Calculated properties

## Ca2Rh3Co2B4 (Fmmm, No. 69)
DFT (r2SCAN) results
E_form: -0.53 eV atom⁻¹

## SrMgPCl (P3m1)
MS2 results
E_form: -1.59 eV atom⁻¹

## CsRbKSb (F-43m)
hybrid DFT (HSE06) results
E_form: -0.43 eV atom⁻¹

## ZrPtAg2 (Cmcm, No. 63)
SOGGA results
E_form: -0.39 eV atom⁻¹

## Co2Ni2GeSi (P4mm, No. 99)
SOGGA results
E_form: -0.36 eV atom⁻¹

## TaTiGeSi3 (C2, No. 5)
r2SCAN-L results
remark: doubtful: it includes the strain energy of another functional's geometry
E_form: -0.33 eV atom⁻¹

## PdAgZn (I4mm, No. 107)
DFT (r2SCAN) results
E_form: -0.28 eV atom⁻¹

## GaAl5As5Sb (P3m1, No. 156)
PET-OMat-S (machine-learned potential) results
E_form: -0.38 eV atom⁻¹